{"formula": "YbC6", "sg": "P63/mmc", "xc": "RPBE", "density of states within about 0.4 eV of the Fermi energy [states/eV per atom]": 0.208}
{"formula": "Sr3Zn4Sb4", "sg": "C2/m", "case": "neutral Sb-on-Zn antisite, 33-atom cell", "xc": "PBEsol", "density of states within about 0.4 eV of the Fermi energy [states/eV per atom]": 0.333}
{"formula": "Ta₄GeC₃", "sg": "P-43m", "xc": "PBEsol", "density of states within about 0.4 eV of the Fermi energy [states/eV per atom]": 0.427}
{"formula": "ordered Zr₀.₅Ti₀.₅N", "sg": "R-3m", "case": "neutral N vacancy defect, 28-atom cell", "xc": "LDA", "density of states within about 0.4 eV of the Fermi energy [states/eV per atom]": 0.416}